When Zn2SnGeN4 [Pmn21] is calculated with r²SCAN (remark: signs depend on the cell's orientation), the d32 coefficient for second-harmonic generation is 0.70 pm/V.

We ran r²SCAN on CuAl3As2Se2 [P-4m2] (remark: signs depend on the cell's orientation) and found that its d31 coefficient for second-harmonic generation is 9.29 pm/V.

When Ca4Al6WO16 [I-4] is calculated with r²SCAN (remark: signs depend on the cell's orientation), the d14 coefficient for second-harmonic generation is 0.01 pm/V.

We ran r²SCAN on SrAl2O4 [C2] (remark: signs depend on the cell's orientation) and found that its d22 coefficient for second-harmonic generation is 0.06 pm/V.

We ran r²SCAN on AlSiCN [P3m1] (remark: signs depend on the cell's orientation) and found that its d33 coefficient for second-harmonic generation is 1.16 pm/V.

When GaAl2N3 [Cc] is calculated with r²SCAN (remark: signs depend on the cell's orientation), the d33 coefficient for second-harmonic generation is -1.90 pm/V, the d12 coefficient for second-harmonic generation is -1.37 pm/V, the d11 coefficient for second-harmonic generation is 1.36 pm/V, the d32 coefficient for second-harmonic generation is 0.98 pm/V, the d31 coefficient for second-harmonic generation is 0.96 pm/V and the d13 coefficient for second-harmonic generation is 0.03 pm/V.

We ran r²SCAN on Ca12Al14O33 [I-4] (remark: signs depend on the cell's orientation) and found that its d14 coefficient for second-harmonic generation is -0.02 pm/V.

We ran r²SCAN on Mg2Si5N8 [Cc] (remark: signs depend on the cell's orientation) and found that its d32 coefficient for second-harmonic generation is 0.35 pm/V.